{"compound": "orthorhombic CaTiO3(010)/cubic SrTiO3(100) junction", "method": "r2SCAN+rVV10", "separation work [J/m²]": 2.86, "closest atomic contact across the interface [angstrom]": 1.92, "interface dipole (ID) [eV]": -2.15}
{"compound": "F-43m ZnS(100) on P4/n SrBr2(001)", "method": "r2SCAN+rVV10", "separation work [J/m²]": 0.708, "closest atomic contact across the interface [angstrom]": 2.48, "interface dipole (ID) [eV]": 1.45}
{"compound": "hexagonal CuAlO2(11-20)/foordite SnNb2O6(100) junction", "method": "r2SCAN+rVV10", "separation work [J/m²]": 0.501, "closest atomic contact across the interface [angstrom]": 1.93, "interface dipole (ID) [eV]": 0.685}
{"compound": "cubic BaO(100)/orthorhombic Rb2PtS2(001) junction", "method": "r2SCAN+rVV10", "separation work [J/m²]": 0.378, "closest atomic contact across the interface [angstrom]": 2.70, "interface dipole (ID) [eV]": 1.28}
{"compound": "Fm-3m CaS(100) on P63/mmc InSe(0001)", "method": "r2SCAN+rVV10", "separation work [J/m²]": 0.268, "closest atomic contact across the interface [angstrom]": 3.40, "interface dipole (ID) [eV]": -0.190}
{"compound": "Pnma Ru4Si3(001) on R3m InSe(0001)", "method": "r2SCAN+rVV10", "remark": "this method failed a lab check: work of separation", "separation work [J/m²]": 0.692}
{"compound": "Fm-3m SrF2(110) on I-4 ZnAl2Te4(100)", "method": "r2SCAN+rVV10", "separation work [J/m²]": 0.136, "closest atomic contact across the interface [angstrom]": 3.18, "interface dipole (ID) [eV]": -0.0331}
{"compound": "P63mc CdS(11-20) on I-42d CuInS2(101)", "method": "r2SCAN+rVV10", "separation work [J/m²]": 0.606, "closest atomic contact across the interface [angstrom]": 2.52, "interface dipole (ID) [eV]": -0.161}
{"compound": "rhombohedral Al2O3(0001)/cubic GaAs(111)B junction", "method": "r2SCAN+rVV10", "separation work [J/m²]": 1.62, "closest atomic contact across the interface [angstrom]": 1.89, "interface dipole (ID) [eV]": -0.823}
{"compound": "Pmc21 InGaN2(100) [wurtzite (11-20)] on Cm InGa3N4(010) [wurtzite (11-20)]", "method": "r2SCAN+rVV10", "separation work [J/m²]": 3.96, "closest atomic contact across the interface [angstrom]": 1.93, "interface dipole (ID) [eV]": 0.635}
{"compound": "tetragonal SnO2(110)/cubic NaCl(110) junction", "method": "r2SCAN+rVV10", "separation work [J/m²]": 0.734, "closest atomic contact across the interface [angstrom]": 2.38, "interface dipole (ID) [eV]": 1.28}
{"compound": "tetragonal MgF2(100)/cubic AlAs(100) junction", "method": "r2SCAN+rVV10", "separation work [J/m²]": 0.873, "closest atomic contact across the interface [angstrom]": 1.75, "interface dipole (ID) [eV]": -1.12}
{"compound": "cubic TaC(100)/marcasite-type NiSb2(101) junction", "method": "r2SCAN+rVV10", "separation work [J/m²]": 1.13, "closest atomic contact across the interface [angstrom]": 2.46, "Φ(TaC) − Φ(NiSb2) [eV]": -1.00}
{"compound": "Cmcm YSi(111) on P4/mmm MnPt(110)", "method": "r2SCAN+rVV10", "separation work [J/m²]": 2.96, "closest atomic contact across the interface [angstrom]": 2.42, "Φ(YSi) − Φ(MnPt) [eV]": -0.946}
{"compound": "rhombohedral MgCN2(11-20)/rhombohedral GeTe(11-20) junction", "method": "r2SCAN+rVV10", "separation work [J/m²]": 0.553, "closest atomic contact across the interface [angstrom]": 2.09, "interface dipole (ID) [eV]": -1.12}
{"compound": "monoclinic Ga2O3(100)/rhombohedral CuRhO2(01-12) junction", "method": "r2SCAN+rVV10", "separation work [J/m²]": 2.18, "closest atomic contact across the interface [angstrom]": 1.95, "interface dipole (ID) [eV]": -0.0424}